Crystal & System & Theory & Remark & Quadrupole coupling C_Q of ⁷¹Ga [MHz] \\
\hline
low-density non-crystalline InGaZnO$_4$ (mass density 4.75 g/cm³) & Ga atom (bonded to 4 O; 2.20 Å from the defect) at an O vacancy holding one H (charge +1; as H on metal; the missing O was bonded to 1 In, 1 Ga and 1 Zn; nearest metals Zn at 1.8 Å, Ga at 2.2 Å, In at 2.2 Å, Ga at 3.2 Å and Zn at 3.7 Å) & HSE06 on r²SCAN geometries & such values missed their lab check; a learned potential made the glass & 23.1 \\